RPBE gives Cu_Al-V_Al pair in trigonal Cu2Al3 (P-3m1) (remark: not checked against measurements; its lowest form is Cu vacancy plus 2 × Cu on Al's site) a binding energy (positive if they attract) (Cu vacancy and 2 × Cu on Al's site) of 0.29 eV. transition-state theory on HSE06-D3(BJ)//r²SCAN+rVV10 gives bis(cyclopentadienyl)dimethylhafnium adsorbed on a full inhibitor layer of acetylacetone (enol) (bound by Hacac + NH2* → C5H7O2* + NH3; 3.4 per nm²) on NH2/NH-terminated amorphous Si3N4 (4.3 NH2/nm², 4.3 NH/nm²) (1.16 nm² supercell, gas pressure 10 Pa) (remark: not checked against measurements; one patch of a glass that a learned potential made; the slab has a lower form; with estimated vibrations) a log10 of the equilibrium fractional coverage by the intact molecule, ignoring reactions (250 °C) of -7.4.